First-principles data

Within PBEsol at r²SCAN's lattice, the (N_O–N_O) defect complex in bixbyite In2O3 (charge +3, C2 symmetry) is found to have a bond length r(N–N) in the defect center of 1.189 Å.

Within r²SCAN+rVV10, an N atom (in N2O; bonded to N and O) of reacted N2O (turned into CH3N2O (with CH3 from the slab, on Si)) on (111)-oriented silicon with its outermost atoms capped 1:1 by CH3 (coverage 0.87 per nm²) (remark: other products may be lower) is found to have an internuclear distance of the nitrogen-nitrogen bond of 1.22 Å, a N–O bond length of 1.44 Å and a vertical position with respect to the top non-H surface atom prior to adsorption of 0.5 Å.

N on O's site next to N on O's site in monoclinic ZrO2 (P21/c) (charge +2, at a 3-fold site of O, C1 symmetry) was studied in r2SCAN (remark: the ground state's spin is unsure), where its bond length r(N–N) in the defect center equals 1.259 Å and its net spin magnetic moment equals 2 Bohr magnetons.

Within PBEsol at r²SCAN's lattice, B on Si's site next to N on O's site in Si2N2O (Cmc21) (charge +2, C1 symmetry) (remark: the ground state's spin is unsure) is found to have a bond length r(N–N) in the defect center of 1.285 Å and a defect bond length d_B-N (shortest) of 1.386 Å.

The (N_O–N_O) defect complex in C-type Y2O3 (charge +1, C2 symmetry) was studied in PBEsol at r²SCAN's lattice, where its bond length r(N–N) in the defect center equals 1.373 Å.